DFT results

crystal & symmetry & theory & remark & theoretical band gap [eV] & observed \\
\hline
CrFeZn₂ & P4mm, No. 99 & r²SCAN & - & 0.00 & - \\
ThHg₃ & P6₃/mmc, No. 194 & r²SCAN & - & 0.00 & - \\
Sc3RhAl2 & P4/mmm & r²SCAN & - & 0.00 & - \\
RbTbCdBr₆ & P-31c, No. 163 & HSE & 4f levels left out & 4.66 & - \\
Cs₂HoTmO₄ & P-3m1, No. 164 & HSE & 4f levels left out & 4.14 & - \\
Ag₂CoI₄ & I-42m, No. 121 & HSE & - & 2.89 & - \\
RbSrZnF₆ & Imma, No. 74 & HSE & - & 1.91 & - \\
(NO₂)PF₆ & Cmmm, No. 65 & HSE & - & 5.57 & - \\
TlInSnBr₆ & P312, No. 149 & HSE & - & 2.51 & - \\
Rb₂NbI₅Cl & I4mm, No. 107 & HSE & - & 1.52 & - \\
MoNi₉Al₂ & P4/mmm, No. 123 & r²SCAN & - & 0.00 & - \\
C₁₃H₂₃N₃O₃ & P1, No. 1 & HSE & - & 6.12 & - \\
Rb2Th(AsO4)2 & P21/c & r²SCAN & - & 5.00 & - \\
gallium(III) telluride (Ga₂Te₃) & I4₁md, No. 109 & HSE & - & 1.64 & Ga2Te3 (sphalerite, F-43m): band gap = 1.35 eV (298 K) \\
TaNi₉In₂ & P4/mmm, No. 123 & r²SCAN & - & 0.00 & - \\
TlCdBr₂Cl & P4/mmm, No. 123 & HSE & - & 2.36 & - \\